Computed values

Compound; Case; Theory; Energy relative to the unstrained cell [meV/atom]; Uniaxial stress, positive in tension [N/m]
Sb2SeTe2; nanosheet, uniaxial strain of +1% parallel to the shortest primitive vector; DFT (LDA); 0.582; 0.622